{"compound": "FeSeS", "space_group": "P213", "system": "(001) surface, 8.3 Å film", "method": "HSE06 hybrid DFT", "calculated Eg (direct) [eV]": 2.463}
{"compound": "Ba₃Lu₂O₆(1 0 1) slab", "space_group": "I4/mmm", "system": "12.6 Å slab", "method": "HSE06 hybrid DFT", "calculated Eg (direct) [eV]": 3.905}
{"compound": "SnGeSSe", "space_group": "P2₁/m", "system": "2D form, 1 monolayer", "method": "DFT-LDA", "calculated Eg (direct) [eV]": 1.309}
{"compound": "In₂TiF₆(0 1 0) slab", "space_group": "C2/m", "system": "7.5 Å slab", "method": "HSEsol", "calculated Eg (direct) [eV]": 2.867}
{"compound": "In₃GaPAs₃(112̄0) slab", "space_group": "P3m1", "system": "6.3 Å slab", "method": "HISS", "calculated Eg (direct) [eV]": 1.833}
{"compound": "KLi2LuSb2", "space_group": "P-3m1", "method": "r2SCAN+rVV10+SOC", "calculated Eg (direct) [eV]": 1.262}
{"compound": "AsS2", "space_group": "C2", "system": "sheet, 2 layers", "method": "HISS", "calculated Eg (direct) [eV]": 3.685, "direction-averaged hole mass mh (harmonic mean) [mₑ]": 0.581}
{"compound": "avogadrite (potassium fluoborate)", "system": "(1 0 0)-oriented surface, 4.3 Å slab", "method": "HISS", "calculated Eg (direct) [eV]": 10.62}